Calculated properties

single Ca atom on freestanding 1H-MoTe2 monolayer with one Te vacancy in the top Te layer, adsorbed from below
functional: r2SCAN+rVV10
remark: this method missed its lab check
out-of-plane position relative to the sheet centre plane: -3.71 angstrom

OZn, Cu_Zn-S_O pair, charge +2, spin 1/2, about C1 symmetry, nucleus: O with 4 Zn at 1.94 to 1.98 Å, 4.84 Å from the atom with the most spin
functional: HSE
isotropic part of the ¹⁷O hyperfine tensor: -3.61 MHz
A_dip(¹⁷O) (A∥ = A_iso + 2A_dip): -1.93 MHz
¹⁷O NQCC: 0.77 MHz
EFG asymmetry (Vxx − Vyy)/Vzz: 0.65
atomic spin population (Voronoi partitioning): 0.011 electrons
Np↑ − Np↓ in the atom's PAW sphere: 0.009 electrons

dissociation of adsorbed Hf(NH)Br3 into adsorbed HfNBr3 and H on the Hf/N-terminated HfN(100) surface
functional: rev-vdW-DF2
remark: this method missed its lab check
activation energy (Ea) relative to the adsorbed reactant state: 1.80 eV

reaction AlH3(N(CH3)3)* → AlH2(N(CH3)3)* + H* on Al/Ni-terminated NiAl(110) precovered with 3.0 Me-amd per nm², 1.64 nm² cell, Me-amd: N,N'-dimethylacetamidinate
functional: harmonic transition-state theory on r2SCAN+rVV10//rev-vdW-DF2
remark: the same calculation in rev-vdW-DF2 missed its lab check on clean surfaces' barriers; getting through the layer probably has a higher barrier; may be too fast, as any rise to the separated fragments isn't counted
log10 kf(200 °C) in s⁻¹: 13.0
log10 kf(300 °C) in s⁻¹: 13.1
log10 kf(400 °C) in s⁻¹: 13.1
log10(sr) at 300 °C, with sr the reactive sticking coefficient without blocking by the layer: -0.1

cubic BAs (F-43m), vacancy of As, net spin 0 μB at charge +1 and 1 μB at charge 0
functional: HSE
remark: the same atoms are lower as another defect; such values missed their lab check
FWHM at 0 K of the luminescence from electron capture by a centre of charge +1: 0.10 eV
full width at half maximum of the emission band at 0 K for hole capture at charge 0: 0.10 eV

gaseous AlC12H31O2Si2, the monomer of Al2(C6H15OSi)4H2 (C6H15OSi has SMILES CC(C)(C)[Si](C)(C)[O-]), from the crystal with space group Pbcn, 4 formula units per primitive cell
functional: rev-vdW-DF2
molecular dipole moment: 0.48 D

La/Cl co-substituted tetragonal Hf0.5Zr0.5O2 of space group P42/nmc, with La on 6.25% of cation sites and Cl on 3.12% of anion sites, stress-free, Hf15Zr15La2O62Cl2 SQS supercell, one configuration
functional: r2SCAN+rVV10
remark: the tetragonal cell is distorted, and is tetragonal only on average
effective coordination number of Cl: 3.4
mean interatomic distance from Cl to its bonded neighbors: 2.617 angstrom
effective coordination number of O: 3.3
mean interatomic distance from O to its bonded neighbors: 2.150 angstrom

reactant complex of the gas-phase oxidative addition Ir(hfac)(CO)2 + N2H4 → Ir(hfac)(NH2)2(CO)2, singlet; hfac: hexafluoroacetylacetonate
functional: ωB97X-D3(BJ)
ΔS(298 K, 1 bar) relative to separated reactants: -147.4 J/(mol K)
Hirshfeld fragment charge (first reactant): -0.25 e

otherwise H-covered diamond(001)-2×1, reaction SiH3* → SiH2* + H* (decomposition of an adsorbed fragment; the group's H moves to a surface C atom that is bonded to its site) at the two atoms of one dimer (C-SiH3 and bare C), 1.01 nm² cell
functional: rev-vdW-DF2//r2SCAN+rVV10
remark: not checked against measurements
ΔE_rxn: -0.62 eV

SeZn, In_Zn-V_Se pair, most stable configuration of each charge state
functional: DD-r2SCAN
remark: not checked against measurements
algebraically smallest eigenvalue of Pij, the elastic dipole tensor, in the -1 charge state with EF at the valence-band edge (positive if the crystal expands): -9.5 eV
second-largest principal value of the elastic dipole tensor Pij at q = -1 with the Fermi level at the valence band edge (positive sign for expansion): -8.3 eV
largest principal value of the elastic dipole tensor in charge state -1 with the Fermi level at the VBM (positive for lattice expansion): -1.2 eV

tetragonal Si2W (I4/mmm), C11b, tension ∥ [111], all other σij = 0
functional: RPBE
remark: the same calculation in r2SCAN missed its lab check; in r2SCAN an instability sets in before the peak
ideal tensile strength (ITS, first local maximum in true stress): 36.9 GPa

aqueous Si–Sn oxidation reaction between H2O2 and the SiH3–SnH3 molecular cluster model of SiGeSn, 3 further explicit waters, etchant at 1 mol/L, a second alternative to the lowest path found, multistep oxidation
functional: PBE0-D3(BJ)/SMD//B3LYP-D4
remark: this method missed its lab check
activation free energy at 25 °C (largest rise from the reactants or any earlier minimum): 116.0 kJ mol⁻¹

the gas-phase ligand exchange Mo(CH2CHCH2)4 + AlH3 → MoH(CH2CHCH2)3 + AlH2(CH2CHCH2)
functional: r2SCAN-D4 on a saddle from the learned potential OrbMol-v2
remark: not checked against measurements; DFT didn't confirm this saddle
electronic energy of the transition state for step 2 of 2 on the singlet pathway relative to the separated reactants: -44.2 kJ mol⁻¹

N2H4(ads) → NH2NH(ads) + H(ads) on Me-amd-precovered (2.5 nm⁻²) Ir(111), 1.61 nm² cell, Me-amd: N,N'-dimethylacetamidinate
functional: harmonic transition-state theory on RPBE//rev-vdW-DF2
log10 kf(200 °C) in s⁻¹: 5.0
log10 kf(300 °C) in s⁻¹: 6.3
log10 kf(400 °C) in s⁻¹: 7.2
300 °C reverse rate constant per site at unit coverages, log10(k/s⁻¹): 6.6

orthorhombic InPd2 (Pnma), single-crystalline, (100) top surface, I ∥ [010], specularity parameter p = 0 at all surfaces
functional: r2SCAN + a Boltzmann size-effect model
remark: not checked against measurements; its bulk resistivity comes from a calculation that missed its lab check
resistivity of a 5 nm wide square wire at 295 K: 28.3 μΩ cm
resistivity of a 10 nm wide square wire at 295 K: 19.1 μΩ cm
resistivity of a 20 nm wide square wire at 295 K: 14.4 μΩ cm

AlSb, point defect O_Sb
functional: r2SCAN+rVV10 with HSE06 band edges
remark: a charge may not be stable; unreliable, as a larger cell changes the relaxation energy greatly; this method missed its lab check on levels
dFC (electron capture, initial charge state 0): 0.44 eV
average vibrational quantum for electron capture by a centre of charge 0: 19 meV

the reaction CH3CH2I* → C2H5* + I* on Rh(111) precovered with 9.9 CO per nm², 1.01 nm² cell
functional: RPBE//rev-vdW-DF2
remark: any barrier to entering the layer is left out
TS energy vs. gas-phase reactant: 2.10 eV

amorphous InZnO_x (In/Zn = 1/3), O atom (bonded to 2 In and 2 Zn; 2.35 Å from the defect) at interstitial H (charge -1; as a hydroxyl; nearest metals Zn at 2.5 Å, In at 2.5 Å, Zn at 2.6 Å, In at 2.7 Å and Zn at 2.7 Å)
functional: LAK on r2SCAN geometries
remark: such values missed their lab check; a learned potential made the glass; it may ionize in a larger cell; metals trap two of the electrons, and in HSE06 such forms are almost never as stable as charge +1; the sign means little, as η is near 1
¹⁷O quadrupole coupling constant (C_Q): -2.15 MHz

amorphous SrTiO3, reaction Ti-O + H2 → Ti-H + H-O of one molecule with one Ti-O bond, at one 1.8 Å bond picked as typical, with the attacked Ti bonded to 4 O, and the leaving O to 1 Ti and 4 Sr at angles of 83°, 86°, 106° and 120° to the bond, before the molecule comes
functional: r2SCAN+rVV10
remark: a learned potential made the glass
Bader effective charge of the Ti being attacked: 2.15 e
net atomic charge of the leaving O from Bader analysis: -1.31 e

Al(CH3)3Br(a) → Al(CH3)3(a) + Br(a) on Al-terminated Al3Ta(110) predosed to a coverage of 8.6 C atoms/nm², 1.4 nm² surface supercell
functional: harmonic transition-state theory on RPBE//rev-vdW-DF2
remark: the surface itself rearranges; the layer rearranges into a lower form than its reference; the layer has a lower arrangement that the search missed; counts from the reactant's rearranged layer; may include a further rebuilding of the surface
log10 kf(200 °C) in s⁻¹: 4.1
log10 kf(300 °C) in s⁻¹: 5.8
log10 kf(400 °C) in s⁻¹: 7.0

cubic Mo3Si (Pm-3n), point defect Os_Mo
functional: RPBE on r2SCAN geometries
remark: not checked against measurements
heat of solution of osmium (references: bulk Os and bulk Mo): 0.86 eV

reaction TiCp2* → Ti(cyclo[CCHCHCHCH])(Cp)* + H* on Si-terminated C49-TiSi2(021) (axes a < c < b)
functional: optB88-vdW//rev-vdW-DF2
remark: the same calculation in rev-vdW-DF2 missed its lab check; the surface itself rearranges
activation energy (Ea) relative to the adsorbed reactant state: 0.30 eV

alpha-quartz O2Si (P3221), V_O-V_O pair, total spin moment of 0 μB in the 0 charge state and 1 μB in the -1 charge state, with a metastable structure in the 0 charge state
functional: HSE06 + one-dimensional multiphonon theory
remark: such values missed their lab check badly, and real capture can be far faster
direct MPE electron capture cross section at 300 K (initial charge 0): 9.6e-15 cm²
direct MPE electron capture cross section at 150 K (initial charge 0): 1.3e-14 cm²
direct MPE electron capture cross section at 450 K (initial charge 0): 7.8e-15 cm²
direct multiphonon rate coefficient for electron capture at T = 300 K into the defect with initial charge q = 0: 1.6e-07 cm³/s
activation energy of the electron capture cross-section near 300 K, charge state 0: -0.01 eV

adsorbate-free Pd(111), C atom (bonded to H, O and 2 C) of intact adsorbed iPrOH, at a coverage of 0.95/nm²
functional: r2SCAN ΔSCF on r2SCAN+rVV10 geometries
remark: not checked against measurements
core-level C 1s binding-energy shift (relative to C bonded to H, O and 2 C in gaseous iPrOH, after adding the adsorbate-free surface's work function): -0.65 eV
initial-state part of the C 1s shift (relative to C bonded to H, O and 2 C in gaseous iPrOH, after adding the adsorbate-free surface's work function): 1.46 eV
final-state (screening) part of the C 1s shift (relative to C bonded to H, O and 2 C in gaseous iPrOH, after adding the adsorbate-free surface's work function): -2.11 eV

the reaction SiH3Cl* → SiH2Cl* + H* on Si-terminated IrSi(011) (axes b < a < c) precovered with 10.2 F per nm², 1.57 nm² cell
functional: harmonic transition-state theory on optB88-vdW//rev-vdW-DF2
remark: the same calculation in rev-vdW-DF2 missed its lab check on clean surfaces' barriers; the layer has a lower arrangement that the search missed; the saddle has no imaginary mode on a rigid slab; the surface itself rearranges; counts from the reactant's rearranged layer; the top may be too high, as its layer is in a higher form than the reactant's; the search may have missed a lower arrangement of the layer; may include a further rebuilding of the surface; any barrier to entering the layer is left out; DFT didn't follow the whole path; may be too fast, as any rise to the separated fragments isn't counted
log10(sr) at 300 °C, with sr the reactive sticking coefficient without blocking by the layer: -2.7

Ta2Si (I4/mcm), free-standing 0.83 nm diameter [100] nanowire, 21 atoms per repeat, as Ta14Si7, 300 K, current along the wire
functional: PBEsol + non-self-consistent spin-orbit coupling on rescaled r2SCAN geometries
remark: not checked against measurements; functionals differ widely on its moments
ballistic Landauer conductance: 1.93 G₀
ballistic conductance per unit cross-sectional area: 0.277 ×10¹⁵ S/m²
(G_bal/A)/(G_bal/A)_bulk: 1.08
conductivity normalised by its bulk value at the same constant τ: 0.607

4H-CSi, N_C-O_C pair, h and k C sites, moment 1 μB for q = 0 and 0 μB for q = -1, metastable structure for q = -1
functional: HSE
remark: one charge is never the lowest (negative U)
acceptor level (0/-1) above Ev: 3.03 eV
acceptor level (0/-1) below Ec: 0.11 eV

tetragonal (P42/nmc) ZrO2 with Zn on 6.25% of the cation sites and W on 6.25% of the cation sites, stress-free, one quasi-random Zr28Zn2W2O64 cell
functional: r2SCAN+rVV10
remark: this method missed its lab check; the tetragonal cell is distorted, and is tetragonal only on average
average low-frequency dielectric constant at constant strain: 52.5
lowest eigenvalue of the clamped static dielectric tensor: 19.6
intermediate principal clamped static permittivity ε^S: 59.5
highest principal component of the static clamped-strain permittivity: 78.3

MoCl5 adsorbed on bare rutile-phase SnO2(110), undissociated, 0.78 molecules/nm²
functional: r2SCAN+rVV10
remark: the gap nearly closes, so it's sensitive to the cell and method; at best metastable, as a reacted form is lower in r2SCAN+rVV10
net atoms-in-molecules (Bader) charge on the adsorbate: -0.01 e
change in vacuum level on adsorption: 0.14 eV
absolute value of the Hirshfeld magnetic moment on the adsorbate: 0.94 Bohr magnetons

nitrogen substituting for oxygen near the interface of amorphous Al2O3 on amorphous InGaZnO4, 0.4 Å from interface 2 in a-Al2O3, coordinated by 2 Al and 2 In
functional: HSE
remark: one site in one model; includes a wider rearrangement of the stack; an unsure charge correction; this method missed its lab check
thermodynamic transition level ε(+4/+2) relative to the valence band maximum of amorphous Al2O3: 1.74 eV
EC − Et (+4/+2, a-Al2O3): 3.70 eV

H at a subsurface interstitial position under TiN(100), 1.4 hydrogen atoms per nm², in the most stable of the sites lying up to 2.15 Å under the surface
functional: rev-vdW-DF2
remark: this method missed its lab check on pure metals
incorporation energy of H with μ_H = ½ E(H2) (gas-phase molecule, negative if exothermic): 2.06 eV

Al2O3 on As-terminated In0.5Ga0.5As(001), As atom (bonded to 1 Ga at 2.45 Å, 1 Al at 2.59 Å and 1 In at 2.67 Å; 2.3 Å from the defect's centre; 0.8 Å into the In0.5Ga0.5As from the interface) at an As dangling bond (backed by one Al, one Ga and one In) with added OH (charge -2; 0.1 Å into the In0.5Ga0.5As from the interface) in a stack
functional: PBEsol ΔSCF on HSE06 geometries
remark: atoms' shifts narrowly missed their lab check; one small model of the interface; the alloy is an ordered stand-in; the passivant doesn't stay bonded at the defect; the defect has rebonded away from its first site
shift in the arsenic 3d core-electron binding energy from its mean inside the pristine In0.5Ga0.5As: -0.77 eV
As 3d core-level shift in the initial-state approximation, relative to the average for atoms inside the In0.5Ga0.5As in the absence of the defect: -0.78 eV
screening part of ΔBE(As 3d) vs. avg. BE inside defect-free In0.5Ga0.5As: 0.01 eV